First-principles data

- aluminium antimonide (AlSb) [F-43m], coherent twin boundary with (111) as the twin plane, a rotation twin: PBEsol on r2SCAN geometries (remark: not checked against measurements) fault energy 9.2 mJ/m²